DFT results

We ran PET-OMat-S (machine-learned potential) on TiTaRuCo [P4mm] and found that its C44 is 78.41 GPa, its Poisson's ratio (Hill) is 0.335, its aggregate compressional wave velocity VP is 5.221 km/s, its polycrystalline transverse sound velocity is 2.600 km/s and its elastic Debye temperature θD is 354.9 K.
We ran LDA on an isolated sheet of ordered Mg0.5Cd0.5Cl2 [C2/m] (2 layers) and found that its EA is 4.4 eV.
We ran r²SCAN+D3(BJ) on InAlSbAs [P3m1] and found that its computed bandgap energy is 0.4 eV.
We ran r²SCAN on a CSi4(010) slab [C2/m] (7.0 Å film) and found that its mean density of states in a window of roughly ±0.2 eV centred on EF is 0.145 states/eV per atom.
When InGaSeTe [C2] is calculated with MACE-MPA-0 (machine-learned potential), the volume is 31 Å³/atom.
We ran LDA on Cr substituting for W (site 3 of 4) in W4SeTe7 [Pm] (25% Cr) (remark: doubtful) and found that its computed largest energy gap near the Fermi level is 0.306 eV and its computed HOMO-LUMO energy gap ΔEHL is 0.306 eV.
When neutral antisite titanium on the niobium sublattice (Ti_Nb) in Ti2TaNbRu4 [P4/mmm] (32-atom cell) is calculated with GGA-PBEsol, the average outward relaxation of the first-neighbor shell around the defect is -0.025 Å and the largest host-atom relaxation distance is 0.025 Å.
When boron at the carbon position (B_C) (site 1 of 3) in ordered Hf0.8Zr0.2C [R-3m] (20% B) is calculated with GGA-PBE, the a-axis length is 3.304 Å, the unit-cell edge length c is 41.03 Å, the ⟨d⟩ from the doped site to its 6 NNs is 2.431 Å and the change in average atomic volume is 2.248 %.
We ran LDA on a neutral silicon interstitial (Si_i) in orthorhombic magnesium silicon nitride [Pna21] (32-atom cell, from the pure elements) (remark: doubtful: it includes the strain energy of another functional's geometry) and found that its formation energy is 8.0 eV.
When Sc4In2AlN7 [R3m] is calculated with GGA-PBE, the a-axis length is 3.203 Å and the unit-cell edge length c is 54.52 Å.
When an ordered Zr0.5Ti0.5Si(100) slab [Pmn21] (5.6 Å film) is calculated with rev-vdW-DF2, the mean density of states in a window of roughly ±0.2 eV centred on EF is 0.542 states/eV per atom.
We ran r²SCAN on a TiMo3N2(010) slab [Imm2] (4.2 Å film) and found that its work function is 3.9 eV.